First-principles data

trigonal Hf3ZrBi2P2 [#156] was studied in HSE, where its V/N equals 21.3 Å3/atom.